Simulation summary

Cu3ZnV4O14 in P1, gap: HSE06, wavelength: 589, thickness: 500 by r2SCAN+U with independent particles and HSE06's gap, at long wavelengths => long-wave refractive index by independent particles 2.06, long-wave birefringence by independent particles 0.185
orthorhombic copper manganese vanadium oxide (CuMnVO₄) in Cmcm, gap: HSE06, wavelength: 589, thickness: 500 by r2SCAN+U with independent particles and HSE06's gap, at long wavelengths => long-wave refractive index by independent particles 2.41, long-wave birefringence by independent particles 0.414